Calculated properties

Formula	Space group	Method	Remark	Result
Zn5S4Te	I-4m2, No. 119	vdW-DF3-opt2	-	calculated smallest direct gap 1.037 eV
BaNi2Pb2O7	I4/mmm, No. 139	MS0	not the ground state	magnetic moment 0.1 μB/atom
GaAlAs2	Cm, No. 8	GGA-PBEsol	-	lowest optical phonon at the zone centre (negative if imaginary) 58.45 cm⁻¹
NbTa2Mo	F-43m	HISS	-	volume 17 Å³/atom